Calculations on Sr3CaSn2O8 [Pm] with PBEsol yield an energy of formation of -2.5 eV per atom.

With PBEsol, we obtain for IrRhAl4 [C2/m] a density of states within about 0.2 eV of the Fermi level of 0.217 states/eV per atom, a shear modulus (Hill average) of 109.3 GPa, a Young's modulus (Hill average) of 272.9 GPa, a Drude plasma energy (mean over directions) of 4.494 eV, a resistivity times mean free path, ρλ (mean over directions) of 18.67 10⁻¹⁶ Ω m² and a Poisson's ratio (Hill average) of 0.248.

Calculations on InAlPAs [Pmm2] (-0.75% uniaxial strain along [001]) with r2SCAN yield a lowest optical phonon at the zone centre (negative if imaginary) of 50.29 cm⁻¹.

Calculations on Li4CdN2 [R-3m, rhombohedral] with LDA yield an energy of formation of -0.6 eV per atom.

Calculations on Ta10VMo [C2/m] with r2SCAN yield a volume of 17 Å³ per atom.

With AM05, we obtain for NiCu3 [I4/mmm, tetragonal] a density of states within about 0.2 eV of the Fermi level of 0.469 states/eV per atom and a mean Fermi velocity of 5.355 10⁵ m/s.

Calculations on PtCd [P4/nmm, tetragonal] with r²SCAN+SOC yield a volume of 18 Å³ per atom.

With HSE06, we obtain for InAlGa2P4 [Amm2, orthorhombic] (in the unit cell of InAlGa2As4) a mean distance to the nearest neighbour of 2.474 Å and a mean distance from the P site to its 4 nearest neighbours of 2.508 Å.

With PET-OMat-S (machine-learned potential), we obtain for HfCo2Au [P4/mmm, tetragonal] a lowest optical phonon at the zone centre (negative if imaginary) of 102.5 cm⁻¹.

Calculations on Ga4C3 [R-3m, rhombohedral] (-1.6% (0001) biaxial strain) with PBEsol yield a volume of 12 Å³ per atom.

With HSE06, we obtain for La2YO3 [P-3m1, trigonal] (+2.4% (0001) biaxial strain) a volume of 16 Å³ per atom.

With r2SCAN, we obtain for LaAgSi [I41md, tetragonal] ((001) in-plane biaxial strain of +2.4%, no out-of-plane cell relaxation) a density of states within about 0.2 eV of the Fermi level of 0.674 states/eV per atom, an energy relative to the unstrained cell of 14.22 meV/atom and a mean in-plane stress, positive in tension of 3.734 GPa.